Computed values

formula; case; theory; remark; result
anatase polymorph of TiO2 with 1 Y and 1 V incorporated substitutionally at Ti sites for every 16 formula units; lowest-energy config. found, stress = 0, SG P1, ideal anatase axes, a ≤ b, single domain, const. strain, T = 0 K; GGA-PBEsol; "the same calculation in r2SCAN+rVV10 missed its lab check; the cell is polar, so this may be a frozen ferroelectric's response"; "mean static relative permittivity 45.8; a-axis static dielectric constant 50.0; static dielectric constant along b 57.0; static permittivity parallel to the c axis 30.2"
t-phase HfO2 (space group P42/nmc) with 6.25 cation% Ca and 12.5 cation% Nb; fully relaxed, single Hf26Nb4Ca2O64 SQS; r2SCAN+rVV10; "this method missed its lab check; the tetragonal cell is distorted, and is tetragonal only on average; the cell is held, and may deform if free"; "average clamped static dielectric constant 45.5; smallest principal static relative permittivity, strain-clamped 17.9; median principal value of the static relative permittivity tensor, constant strain 47.6; largest principal low-frequency dielectric constant, clamped (fixed strain) 70.9"
monoclinic (P21/c) HfO2 with Sr on 3.12% of the cation sites, compensating vacancies on 1.56% of the O sites and uncompensated vacancies on 3.12% of the O sites; stress-free, one quasi-random Hf31SrO61 cell; r2SCAN+rVV10; not checked against measurements; "average clamped static dielectric constant 17.7; mean high-frequency relative permittivity 4.98; smallest principal static relative permittivity, strain-clamped 14.6; median principal value of the static relative permittivity tensor, constant strain 18.5; largest principal low-frequency dielectric constant, clamped (fixed strain) 19.9"
tetragonal HfO2 in P42/nmc with Mg at 3.12% of the cation sites, compensating O vacancies at 1.56% and non-compensating O vacancies at 1.56% of the O sites; fully relaxed, single Hf31MgO62 SQS; HSE; "the same calculation in r2SCAN+rVV10 missed its lab check; the tetragonal cell is distorted, and is tetragonal only on average; the cell is held, and may deform if free; linear only in small fields; functionals disagree widely"; "average clamped static dielectric constant 61.5; smallest principal static relative permittivity, strain-clamped 18.9; median principal value of the static relative permittivity tensor, constant strain 50.2; largest principal low-frequency dielectric constant, clamped (fixed strain) 115.6"
polar orthorhombic HfO2 (No. 29) with 3.12% of the anions replaced by C and 3.12% of the O sites vacant to balance charge; Hf32C2O60 supercell, cell shape and volume relaxed to zero stress; GGA-PBEsol; -; "average clamped static dielectric constant 24.0; static dielectric tensor component ε11 at fixed strain, with 1 along the long axis a 20.9; strain-clamped static dielectric constant εbb 26.3; εcc(0) at fixed strain, c being the polar axis 24.8"
perovskite (SrZrO3)_8 cell with N occupying 1 and F occupying 1 of the O positions; most stable configuration found, fully relaxed, P1 symmetry, pseudocubic a ≤ b ≤ c, clamped single-domain values at 0 K; LDA; "the same calculation in r2SCAN+rVV10 missed its lab check; the cell is polar, so this may be a frozen ferroelectric's response"; "mean static relative permittivity 31.2; a-axis static dielectric constant 32.7; static dielectric constant along b 30.0; static permittivity parallel to the c axis 31.0"
monoclinic (P21/c) ZrO2 with N on 1.56% of the anion sites and Cl on 1.56% of the anion sites; Zr32O62NCl supercell, cell shape and volume relaxed to zero stress; LDA; -; "average clamped static dielectric constant 19.9; smallest principal static relative permittivity, strain-clamped 16.4; median principal value of the static relative permittivity tensor, constant strain 20.8; largest principal low-frequency dielectric constant, clamped (fixed strain) 22.5"
polar Pca2₁ phase of Hf0.5Zr0.5O2 with 6.25 cat.% La and H on 3.12% of anion sites; fully relaxed, single Hf15Zr15La2O62H2 SQS; LDA; -; "average clamped static dielectric constant 23.0; static dielectric tensor component ε11 at fixed strain, with 1 along the long axis a 20.2; strain-clamped static dielectric constant εbb 24.7; εcc(0) at fixed strain, c being the polar axis 24.1"
monoclinic P21/c HfO2 co-doped with La (3.12%) and P (3.12%) on the cation sublattice; fully relaxed, single Hf30LaPO64 SQS; GGA-PBEsol; -; "average clamped static dielectric constant 18.6; smallest principal static relative permittivity, strain-clamped 15.8; median principal value of the static relative permittivity tensor, constant strain 19.0; largest principal low-frequency dielectric constant, clamped (fixed strain) 21.1"
CaTiO3-based perovskite alloy with 4 Na on the Ca sublattice and 4 Ta on the Ti sublattice per 8 formula units; one SQS supercell relaxed to zero stress, P1 symmetry, apc ≤ bpc ≤ cpc, monodomain, fixed-strain response at T = 0 K; r2SCAN+rVV10 with PBEsol's Born charges and ε∞; "this method missed its lab check; the perovskite cell's tilts and polarity may come from its cation order; the cell is polar, so this may be a frozen ferroelectric's response; its force constants are noisier than usual; r2SCAN+rVV10 overestimates undoped CaTiO3's permittivity"; "mean static relative permittivity 106; a-axis static dielectric constant 131; static dielectric constant along b 109; static permittivity parallel to the c axis 77.6"
SrZrO3 perovskite with 2 Bi on Sr sites and 1 strontium vacancy per 8 f.u.; lowest-energy config. found, stress = 0, SG Pm, pseudocubic a ≤ b ≤ c, single domain, 0 K, const. strain; LDA; "the same calculation in r2SCAN+rVV10 missed its lab check; the cell is polar, so this may be a frozen ferroelectric's response"; "mean static relative permittivity 38.7; a-axis static dielectric constant 46.1; static dielectric constant along b 33.0; static permittivity parallel to the c axis 37.1"
polar orthorhombic (Pca21) HfO2 with Sr on 6.25% of the cation sites and Ta on 12.5% of the cation sites; stress-free, one quasi-random Hf26Ta4Sr2O64 cell; GGA-PBEsol; -; "average clamped static dielectric constant 25.3; static dielectric tensor component ε11 at fixed strain, with 1 along the long axis a 21.6; strain-clamped static dielectric constant εbb 29.3; εcc(0) at fixed strain, c being the polar axis 25.1"
polar orthorhombic (Pca21) Hf0.25Zr0.75O2 with Si on 3.12% of the cation sites; stress-free, one quasi-random Zr24Hf7SiO64 cell; r2SCAN+rVV10; -; "average clamped static dielectric constant 25.8; static dielectric tensor component ε11 at fixed strain, with 1 along the long axis a 21.4; strain-clamped static dielectric constant εbb 29.1; εcc(0) at fixed strain, c being the polar axis 26.9"
polar orthorhombic (Pca21) ZrO2 with Sc on 3.12% of the cation sites and H on 1.56% of the anion sites; stress-free, one quasi-random Zr31ScO63H cell; r2SCAN+rVV10; -; "average clamped static dielectric constant 24.7; static dielectric tensor component ε11 at fixed strain, with 1 along the long axis a 21.1; strain-clamped static dielectric constant εbb 26.3; εcc(0) at fixed strain, c being the polar axis 26.7"
O-deficient, Li-doped monoclinic Hf0.5Zr0.5O2 (P21/c), 6.25% of cation sites holding Li and 4.69% of O sites empty for charge neutrality; fully relaxed, single Hf15Zr15Li2O61 SQS; LDA; -; "average clamped static dielectric constant 17.5; smallest principal static relative permittivity, strain-clamped 15.2; median principal value of the static relative permittivity tensor, constant strain 18.3; largest principal low-frequency dielectric constant, clamped (fixed strain) 19.0"
(La,Gd):Hf0.5Zr0.5O2, tetragonal P42/nmc, 6.25% La plus 6.25% Gd cation-site substitution with compensating vacancies on 3.12% of O sites; fully relaxed, single Hf14Zr14La2Gd2O62 SQS; LDA; "the same calculation in r2SCAN+rVV10 missed its lab check; the tetragonal cell is distorted, and is tetragonal only on average"; "average clamped static dielectric constant 34.5; smallest principal static relative permittivity, strain-clamped 25.1; median principal value of the static relative permittivity tensor, constant strain 32.7; largest principal low-frequency dielectric constant, clamped (fixed strain) 45.6"
Pca2₁ Hf0.5Zr0.5O2 with 12.5% Ti on the cation sites; (001) film, -2% biaxial strain, one Hf14Zr14Ti4O64 SQS; LDA; not checked against measurements; "average clamped static dielectric constant 24.0; ε⊥ (static, normal to the film plane, fixed strain) 24.7; mean high-frequency relative permittivity 5.64; static dielectric tensor component ε11 at fixed strain, with 1 along the long axis a 21.4; strain-clamped static dielectric constant εbb 25.9; εcc(0) at fixed strain, c being the polar axis 24.7"
t-phase Hf0.5Zr0.5O2 (space group P42/nmc) with 3.12 cation% Sr and 3.12 cation% W; fully relaxed, single Hf15Zr15SrWO64 SQS; LDA; "the same calculation in r2SCAN+rVV10 missed its lab check; linear only in small fields"; "average clamped static dielectric constant 43.9; smallest principal static relative permittivity, strain-clamped 21.9; median principal value of the static relative permittivity tensor, constant strain 49.8; largest principal low-frequency dielectric constant, clamped (fixed strain) 59.9"
polar o-phase HfO2 (Pca21, No. 29) with anion-site fractions of 1.56% N and 1.56% H; Hf32O62NH supercell, cell shape and volume relaxed to zero stress; r²SCAN; -; "average clamped static dielectric constant 21.6; static dielectric tensor component ε11 at fixed strain, with 1 along the long axis a 19.4; strain-clamped static dielectric constant εbb 23.0; εcc(0) at fixed strain, c being the polar axis 22.4"
perovskite BaZrO3 with 6 Sn for Zr in 8 formula units; one quasi-random cell, stress-free, space group P4/mmm, pseudocubic axes a ≤ b ≤ c, single domain at 0 K and fixed strain; r2SCAN+rVV10 with PBEsol's Born charges and ε∞; this method missed its lab check; "mean static relative permittivity 21.4; a-axis static dielectric constant 21.0; static dielectric constant along b 21.0; static permittivity parallel to the c axis 22.3"
monoclinic P21/c Hf0.5Zr0.5O2 co-doped with La (9.38%) and P (9.38%) on the cation sublattice; fully relaxed, single Hf13Zr13La3P3O64 SQS; HSE; -; "average clamped static dielectric constant 22.5; smallest principal static relative permittivity, strain-clamped 18.3; median principal value of the static relative permittivity tensor, constant strain 21.7; largest principal low-frequency dielectric constant, clamped (fixed strain) 27.4"
perovskite (CaTiO3)_8 cell with Mg occupying 1 and Nb occupying 2 of the Ti positions; most stable configuration found, fully relaxed, P1 symmetry, pseudocubic a ≤ b ≤ c, clamped single-domain values at 0 K; LDA; "the same calculation in r2SCAN+rVV10 missed its lab check; the cell is polar, so this may be a frozen ferroelectric's response; r2SCAN+rVV10 overestimates undoped CaTiO3's permittivity"; "mean static relative permittivity 129; a-axis static dielectric constant 144; static dielectric constant along b 172; static permittivity parallel to the c axis 72.1"
nitrogen-doped t-HfO2 (P42/nmc), anion-site dopant fraction 3.12%, compensating oxygen-vacancy fraction 1.56% of O sites; in-plane lattice fixed to that of the (001)-oriented polar phase under 0% biaxial strain, own lowest-energy orientation, Hf32O61N2 supercell; LDA; "the same calculation in r2SCAN+rVV10 missed its lab check; the tetragonal cell is distorted, and is tetragonal only on average"; "average clamped static dielectric constant 27.8; ε⊥ at constant strain (4-fold axis in-plane) 29.2; smallest principal static relative permittivity, strain-clamped 20.6; median principal value of the static relative permittivity tensor, constant strain 27.8; largest principal low-frequency dielectric constant, clamped (fixed strain) 34.9"